Relaxed structures from a DFT study of these cases:
- Al on Ga's site with added F near the interface of amorphous HfO2 on amorphous InGaZnO4
- Al on Ga's site near the interface of amorphous HfO2 on amorphous InGaZnO4

They can include metastable forms and reference structures, such as a clean host or a free molecule. Learned potentials proposed many of the starting structures, and made any amorphous part.

A periodic cell (AlFGa19Hf40In20O160Zn20, net moment 1 μB), relaxed in HSE06:
261
Lattice="11 0 0 0 11 0 0 0 26.3517" pbc="T T T"
O 7.919 1.109 0.068
O 6.053 8.443 0.113
In 1.716 9.348 0.242
O 4.348 5.756 0.427
O 5.208 0.11 0.489
Ga 0.838 4.335 0.718
O 3.427 8.309 0.664
In 9.615 2.094 0.94
O 10.384 5.615 0.864
Zn 5.228 2.043 1.015
O 0.189 7.979 1.13
O 7.677 9.804 1.514
O 7.187 5.416 1.647
Zn 6.962 7.473 1.562
In 4.853 9.572 1.81
In 1.893 1.038 1.919
In 9.701 9.516 1.879
O 0.743 10.298 1.871
O 0.731 2.822 1.98
O 1.831 5.363 1.982
Zn 7.272 0.607 2.072
O 3.64 2.157 2.218
Ga 8.998 5.499 2.197
In 3.618 6.623 2.183
O 8.756 7.43 2.318
O 6.584 2.41 2.426
Ga 0.641 6.767 2.466
O 9.229 3.666 2.629
O 9.247 0.881 2.698
O 5.345 7.739 2.766
O 3.216 10.449 2.821
Zn 2.954 3.801 2.88
Zn 6.191 4.228 2.854
O 1.981 7.823 3.114
O 5.861 10.825 3.407
O 4.519 4.892 3.46
O 10.458 5.916 3.624
Ga 1.657 9.618 3.57
Zn 4.256 0.937 3.712
In 0.09 3.834 3.798
Zn 8.158 2.451 3.865
O 10.266 9.261 3.932
O 1.217 0.586 4.11
O 7.638 5.914 4.533
In 9.08 7.557 4.513
In 10.185 0.331 4.601
O 1.989 3.985 4.566
In 5.774 7.1 4.71
O 3.668 6.796 4.942
Ga 6.828 10.318 4.856
O 7.242 8.579 4.986
O 6.813 3.176 5.133
O 10.169 2.61 5.178
O 8.173 0.58 5.263
O 3.75 1.676 5.417
O 2.079 9.415 5.424
In 3.621 4.795 5.545
Ga 7.25 4.759 5.922
In 2.019 0.59 6.09
Zn 5.444 2.096 6.1
Ga 2.987 7.981 6.115
O 5.615 5.556 6.301
O 5.97 0.018 6.353
O 9.878 7.451 6.455
O 10.957 10.686 6.492
O 4.721 8.421 6.741
Zn 0.36 8.732 6.744
Ga 10.575 3.002 6.939
Ga 7.74 0.913 7.093
O 1.788 7.365 7.338
O 0.06 4.712 7.365
O 8.325 4.806 7.416
Ga 4.855 10.085 7.474
O 0.965 1.884 7.575
O 3.277 4.449 7.564
Ga 9.738 6.022 7.559
Zn 5.538 6.91 7.717
O 3.138 10.705 7.716
O 6.453 2.129 7.788
O 9.157 2.099 7.775
Zn 1.716 5.555 8.068
O 8.433 10.53 8.094
In 10.386 0.321 8.418
O 7.2 7.194 8.642
O 0.585 9.459 8.803
In 7.753 3.388 9.021
Zn 1.971 2.25 9.142
O 5.713 10.304 9.081
Ga 4.211 4.484 9.226
In 7.617 9.074 9.246
Ga 2.336 9.976 9.243
O 4.494 6.411 9.262
O 10.294 6.587 9.283
Zn 5.456 1.353 9.399
O 3.903 2.614 9.561
O 6.06 4.447 9.867
O 3.596 8.849 9.947
Ga 10.923 8.233 10.027
O 2.389 5.362 10.079
O 2.023 0.45 10.229
O 10.051 0.841 10.359
O 7.016 1.909 10.447
O 9.169 3.858 10.481
In 6.345 6.484 10.508
Ga 3.146 7.082 10.515
O 9.293 8.885 10.558
Ga 9.649 5.599 10.721
Al 4.949 9.678 10.794
O 1.342 2.766 10.929
O 6.412 8.66 10.985
O 4.72 0.394 11.086
O 1.407 7.863 11.061
In 8.333 0.648 11.399
Zn 0.58 0.503 11.533
In 3.285 1.817 11.557
Ga 1.722 4.41 11.624
O 8.192 6.327 11.552
O 0.02 5.205 11.889
O 4.542 6.742 11.893
Zn 6.628 2.986 12.057
O 3.506 3.909 12.116
In 9.989 3.229 12.433
In 8.666 8.361 12.525
O 4.364 9.588 12.559
O 0.227 9.884 12.552
O 8.225 2.161 12.912
Ga 4.456 5.209 12.903
Ga 1.047 8.3 12.95
O 8.196 10.388 12.959
F 5.933 1.223 13.111
O 10.885 1.515 13.144
O 6.153 4.459 13.183
Zn 5.566 8.276 13.313
O 2.717 1.02 13.351
O 2.028 6.685 13.438
O 10.412 7.435 13.363
O 1.185 3.883 13.58
Zn 7.771 5.723 13.65
O 7.225 7.563 13.723
Zn 10.161 10.737 13.885
O 9.428 4.6 13.976
Hf 0.249 5.696 14.133
Zn 3.357 10.312 14.108
Hf 1.439 2.075 14.482
Hf 7.311 1.059 14.642
O 4.254 5.549 14.717
O 1.905 8.887 14.658
O 4.725 8.293 15.145
Hf 3.002 7.174 15.241
O 5.653 2.364 15.334
O 8.899 10.949 15.355
O 0.637 0.323 15.5
Hf 5.662 4.32 15.49
O 7.362 5.237 15.639
O 8.397 2.422 15.729
O 1.663 5.697 15.818
O 6.059 10.883 15.784
O 2.855 2.594 15.891
O 0.088 2.8 15.922
O 10.217 6.037 15.899
O 3.34 10.722 16.031
Hf 9.176 4.3 16.183
Hf 9.957 1.179 16.535
Hf 4.499 1.26 16.61
Hf 5.808 9.058 16.717
Hf 1.336 9.784 16.691
O 7.504 8.125 16.921
O 2.417 7.917 17.098
O 10.817 8.303 17.112
O 5.412 4.43 17.422
Hf 0.593 6.445 17.419
Hf 1.748 3.372 17.489
O 10.88 4.369 17.64
O 5.066 7.451 17.849
O 10.469 10.646 17.801
O 8.302 4.684 17.951
O 5.857 1.53 18.099
Hf 9.05 8.818 18.116
Hf 6.736 6.161 18.194
O 9.338 2.022 18.279
O 3.48 2.33 18.294
O 2.254 10.331 18.341
O 2.098 5.184 18.54
O 5.099 9.975 18.476
O 7.975 10.461 18.573
O 1.039 2.033 18.705
Hf 3.541 8.56 19.003
Hf 5.228 3.269 19.188
O 8.132 7.257 19.197
Hf 9.821 3.812 19.288
O 10.594 6.178 19.301
Hf 9.678 0.463 19.628
Hf 6.322 0.293 19.749
Hf 2.557 0.891 19.711
O 1.673 7.82 19.674
O 5.841 5.383 19.755
O 9.991 9.007 19.956
O 6.846 2.583 20.208
O 4.566 1.317 20.401
Hf 1.378 5.808 20.353
O 8.629 4.826 20.513
O 0.526 0.21 20.618
O 4.267 7.653 20.642
O 3.002 9.97 20.607
O 9.715 2.24 20.727
O 0.409 4.088 20.73
O 4.173 3.874 20.808
O 8.116 0.212 20.927
Hf 9.262 6.724 20.887
Hf 0.794 9.164 21.024
O 2.275 2.042 21.413
O 5.996 9.95 21.435
Hf 4.669 5.775 21.601
O 0.16 7.065 21.732
Hf 7.553 3.622 21.767
Hf 0.375 2.283 21.871
O 7.931 7.852 21.874
O 2.546 5.974 21.966
Hf 4.188 9.265 22.246
Hf 4.139 2.373 22.333
O 6.497 5.255 22.31
Hf 7.907 9.806 22.381
O 2.081 8.725 22.59
O 10.078 9.579 22.569
O 8.93 5.619 22.844
O 4.053 0.263 22.853
O 6.187 2.483 22.911
O 5.077 7.43 23.081
O 8.783 2.877 23.206
O 4.138 4.318 23.222
Hf 1.535 6.997 23.428
O 0.595 0.849 23.453
O 0.431 3.424 23.533
Hf 7.25 6.76 23.567
O 8.522 0.142 24.015
O 7.241 8.811 24.106
O 3.259 2.14 24.313
Hf 9.7 4.436 24.317
Hf 10.409 10.431 24.366
Hf 7.379 1.996 24.54
O 3.97 9.305 24.501
O 6.133 0.355 24.596
O 0.095 6.05 24.568
O 2.946 6.382 24.69
Hf 4.138 0.271 24.878
O 5.884 5.908 24.893
O 0.628 8.658 24.891
Hf 1.202 2.078 24.998
Hf 3.963 4.386 25.182
O 8.501 6.423 25.235
Hf 4.569 7.46 25.309
O 8.179 3.678 25.477
O 5.511 3.14 25.796
Hf 10.167 7.297 25.843
Hf 7.287 10.052 25.787
O 10.829 0.791 25.931
O 10.696 3.327 25.931
O 9.312 9.267 25.88
O 2.221 3.716 26.005
O 2.397 0.395 26.133
Zn 6.79 4.803 26.214
